formula & system & method & remark & result \\
\hline
2D GeS (monolayer, SnS prototype) & zigzag strain: +4%, armchair axis: fixed, ions relaxed, initial structure: polar & HSE06 on r2SCAN+rVV10 geometries & not checked against measurements & energy of the valence band top at the Gamma point measured from the vacuum level above -5.576 eV; CBM energy at 0.77 of the distance from Γ to Y, referenced to the top-surface vacuum level -3.012 eV \\
AbA BaC structure of the antiparallel (AP) bilayer with ZrS2 above H-MoTe2 & site letters run upward, cations lowercase and anions uppercase, layers constrained to equal in-plane lattice constants & rev-vdW-DF2 with spin-orbit coupling & not checked against measurements; rough, as the gap is nearly or fully closed & valence-band maximum (VBM) at K vs. vacuum above the slab -5.492 eV; projected weight of the highest-energy valence band state on layer 1 from the bottom 100 %; projected weight of the highest-energy valence band state on layer 2 from the bottom 0.00 %; conduction band minimum at M relative to the top vacuum level -5.606 eV; CBM weight on layer 1 from the bottom 4 %; CBM weight on layer 2 from the bottom 96 % \\
180°-twisted heterobilayer of PtSe2 atop SnS2 with the stacking sequence AbC BaC & site letters run upward, cations lowercase and anions uppercase, layers constrained to equal in-plane lattice constants & optB86b-vdW & not checked against measurements & E_VBM − E_vac (top side) -5.796 eV; conduction band edge with respect to the vacuum level above the slab -5.571 eV \\
bilayer of WSSe (Se-W-S from the bottom) on MoSSe (Se-Mo-S from the bottom) in AbA BcB stacking & site letters run upward, cations lowercase and anions uppercase, layers constrained to equal in-plane lattice constants & rev-vdW-DF2 with spin-orbit coupling & not checked against measurements & valence-band maximum (VBM) at K vs. vacuum above the slab -5.788 eV; projected weight of the highest-energy valence band state on layer 1 from the bottom 1 %; projected weight of the highest-energy valence band state on layer 2 from the bottom 99 %; conduction band edge at K with respect to the vacuum level above the slab -5.259 eV; CBM weight on layer 1 from the bottom 100 %; CBM weight on layer 2 from the bottom 0.00 % \\
a 3-layer stack of MoSe2 in AbA CaC AcA stacking & sites lettered from the bottom, anions in capitals & r2SCAN+rVV10 & not checked against measurements & energy of the valence band top at the Gamma point measured from the vacuum level above -5.270 eV; projected weight of the highest-energy valence band state on layer 1 from the bottom 26 %; projected weight of the highest-energy valence band state on layer 2 from the bottom 57 %; projected weight of the highest-energy valence band state on layer 3 from the bottom 17 %; CBM energy at 0.56 of the distance from Γ to K, referenced to the top-surface vacuum level -4.079 eV; CBM weight on layer 1 from the bottom 17 % \\
3-layer stack of H-MoTe2 in AbA BcB AbA stacking & stacking notation starts at the bottom, capitals mark anions & HSE06 on r2SCAN+rVV10 geometries & not checked against measurements & energy of the valence band top at the Gamma point measured from the vacuum level above -5.146 eV; projected weight of the highest-energy valence band state on layer 1 from the bottom 20 %; projected weight of the highest-energy valence band state on layer 2 from the bottom 61 %; projected weight of the highest-energy valence band state on layer 3 from the bottom 20 %; CBM energy at 0.60 of the distance from Γ to K, referenced to the top-surface vacuum level -3.719 eV; CBM weight on layer 1 from the bottom 29 % \\
van der Waals bilayer of WSSe in AbA BcB registry with the Se sides of its two Se-W-S layers facing each other & stacking notation starts at the bottom, capitals mark anions & rev-vdW-DF2 with spin-orbit coupling & not checked against measurements & valence-band maximum (VBM) at K vs. vacuum above the slab -5.792 eV; projected weight of the highest-energy valence band state on layer 1 from the bottom 1 %; projected weight of the highest-energy valence band state on layer 2 from the bottom 99 %; CBM energy at 0.55 of the distance from Γ to K, referenced to the top-surface vacuum level -4.567 eV; CBM weight on layer 1 from the bottom 58 %; CBM weight on layer 2 from the bottom 42 % \\
an α-In2Se3-type monolayer of In2Se3 & at +4% biaxial strain, relaxed from a polar start, fourfold metal below and sixfold above & HSE06 on r2SCAN+rVV10 geometries & not checked against measurements & E_v relative to the top-surface vacuum level (maximum at k = 0.41 × ΓM from Γ) -7.131 eV; E_C(Γ) − E_vac,top -5.788 eV \\